Crystal; Symmetry; System; Functional; Remark; Result
Mg₇MnO₈; P4/mmm, no. 123; under uniaxial strain of +1% in the [110] direction, other dimensions fixed; HSE06; -; magnetic moment 0.31 Bohr magnetons per atom
Al₄Co₅NiTi₂; I4/mmm, no. 139; +0.5% [001] uniaxial strain; r2SCAN; -; mean atomic volume 11.9 A^3/atom
Mo₆Nb₂Ta; C2/m, no. 12; -3% [100] uniaxial strain; PBEsol; -; "electronic DOS in a window of about ±0.2 eV centered on the Fermi energy 0.508 states/eV per atom; strain energy per atom 12.85 meV/atom; uniaxial stress (tension positive) -8.524 GPa"
SnTaTi₂; P4₂/mmc, no. 131; -2% biaxial strain parallel to (001); r2SCAN+SOC; -; mean atomic volume 17.6 A^3/atom
CMgN₂; R3̄m, no. 166; -2% [0001] uniaxial strain; HSE06; -; mean atomic volume 10.8 A^3/atom
Co₂FeInN; P4/mmm, no. 123; -; HSE06; "doubtful; without LO-TO splitting"; highest Γ-point phonon frequency 680 1/cm
Nb₄Sc; C2/m, no. 12; -; MACE-MPA-0 (machine-learned potential); -; "shear modulus (VRH average) 16.04 GPa; modulus of elasticity (Hill average) 46.12 GPa; νH 0.438; vL (polycrystal) 4.444 km/s; isotropic aggregate VS 1.479 km/s; elastic Debye temperature θD 188.2 K"
HfS₄Se; P2/m, no. 10; -; HSE06+D3; -; "calculated direct band gap 1.798 eV; shear modulus (VRH average) 20.33 GPa; modulus of elasticity (Hill average) 49.85 GPa; νH 0.226"
MgO₅Si₂; Cmcm, no. 63; -; r2SCAN; -; heat of formation -2.86 eV atom⁻¹
SOCl2; P21/c; at 2 GPa; HSE06+D3; -; calculated Eg 4.99 eV
CoGa₂Zr; Cmcm, no. 63; -; PBEsol; -; elastic Debye temperature θD 413.3 K
anti-B-sesquioxide-type Mg₃N₂; C2/m, no. 12; -; r2SCAN; -; conduction-band effective mass 0.20 m_e
Ir7Pt; Fmm2; -1.5% uniaxial strain along [001]; PET-OMAD-S (machine-learned potential); -; mean atomic volume 14.1 A^3/atom
Be2Si; Fm-3m; -; PBEsol; -; electronic DOS in a window of about ±0.2 eV centered on the Fermi energy 0.141 states/eV per atom
P2S2Se; R-3m; -; HSE06+D3(BJ); -; "calculated direct band gap 0.791 eV; directional harmonic mean hole mass ⟨1/mh*⟩⁻¹ 0.346 m_e"
Pt₂S₆Zr; C2/m, no. 12; -; r2SCAN+D3(BJ); -; mean atomic volume 20.0 A^3/atom